First-principles data

Ni4Cu5Sn3 (space group P3m1), -0.5% biaxial strain in the (11-20) plane by HSE06 => volume 13.4 Å³ per atom
monoclinic Pd5Ru (space group C2/m, monoclinic) by r²SCAN => volume 14.7 Å³ per atom
rhombohedral FeV3Nb2 (space group R-3m, rhombohedral), biaxial ε∥ = -0.8%, (0001) plane by r²SCAN => volume 14.4 Å³ per atom
hexagonal Ga2Sc3Na3N6 (space group P-6, hexagonal), biaxial ε∥ = -0.8%, (0001) plane by SevenNet-l3i5 (machine-learned potential) => volume 13.6 Å³ per atom
wurtzite BeTe (space group P63mc) by PBEsol => volume 22.1 Å³ per atom
tetragonal InMgN (space group P4/nmm, tetragonal) by LDA => volume 15.3 Å³ per atom
orthorhombic VPSe (space group Immm, orthorhombic), biaxial ε∥ = +2.25%, (001) plane by PBEsol => volume 15.3 Å³ per atom
Ca5Pt4 (space group C2/m), +2.25% biaxial strain in the (001) plane by r²SCAN => volume 24.5 Å³ per atom